Calculated properties

According to r²SCAN on r²SCAN+rVV10 geometries, a freestanding HfO$_2$ membrane with (110) faces and 4 cation layers, derived from the tetragonal P42/nmc polymorph (indices for (a, b, c) = (3.6, 3.6, 5.2) Å, 2 H$_2$O(ads) per 26 Å² on each side) (remark: not checked against measurements; sensitive to the arrangement of H) has a magnitude of the difference between its faces' vacuum levels of 0.00 eV.

According to LDA on r²SCAN+rVV10 geometries, a free-standing (010) film of 6 cation layers cut from monoclinic (P21/c) ZrO2 (with 4 H2O taken up on each face per 27 Å² cell) (remark: not checked against measurements; some molecules are loosely bound and turn easily; sensitive to the arrangement of H) has a magnitude of the difference between its faces' vacuum levels of 0.02 eV.

At the r²SCAN on r²SCAN+rVV10 geometries level, an unsupported (10$\bar{1}$0) slab of corundum-type α-Al$_2$O$_3$ (space group R$\bar{3}$c) containing 12 cation layers (indices for (a, b, c) = (4.8, 4.8, 13.0) Å, 2 NH$_3$(ads) per 62 Å² on each side) (remark: not checked against measurements; sensitive to the arrangement of H) shows a magnitude of the difference between its faces' vacuum levels of 0.00 eV.

At the LDA on r²SCAN+rVV10 geometries level, a free-standing (111) film of 5 cation layers cut from monoclinic (P21/c) Hf0.5Zr0.5O2 (Hf and Zr in alternate planes, with 2 H2O taken up on each face per 49 Å² cell) (remark: not checked against measurements; sensitive to the arrangement of H) shows a magnitude of the difference between its faces' vacuum levels of 0.04 eV.

According to r²SCAN+rVV10, the 10-cation-layer rutile (P42/mnm) TiO$_2$(001) slab in vacuum (2×2 slab, coverage of 2 NH$_3$ per 84 Å² on each face) (remark: not checked against measurements; sensitive to the arrangement of H) has a magnitude of the difference between its faces' vacuum levels of 0.00 eV and a change in ionisation energy from the bare film (from the bulk band edge, mean of both faces) of -0.60 eV.

At the r²SCAN+rVV10 level, a free-standing (110) film of 10 cation layers cut from zinc blende (F-43m) AlN (Miller indices referred to a 4.4 × 4.4 × 4.4 Å cell, 2×2 surface cell, 5 H$_2$O adsorbed per 54 Å² cell on each surface) (remark: not checked against measurements; sensitive to the arrangement of H) shows a magnitude of the difference between its faces' vacuum levels of 0.00 eV and a change in ionisation energy from the bare film (from the bulk band edge, mean of both faces) of 0.20 eV.

At the PBEsol on r²SCAN+rVV10 geometries level, a free-standing (01-11) film of 6 cation layers cut from hexagonal (P-3m1) La2O3 (indexed on a 3.9 × 3.9 × 6.1 Å cell, 2×1 cell, with 5 HF taken up on each face per 55 Å² cell) (remark: not checked against measurements; sensitive to the arrangement of H) shows a magnitude of the difference between its faces' vacuum levels of 0.00 eV.

According to PBEsol on r²SCAN+rVV10 geometries, an isolated ZnO(11$\bar{2}$0) slab of 10 cation planes built from the P6_3mc wurtzite phase (HF uptake: 1 per 29 Å² per face) (remark: not checked against measurements; sensitive to the arrangement of H) has a magnitude of the difference between its faces' vacuum levels of 0.01 eV.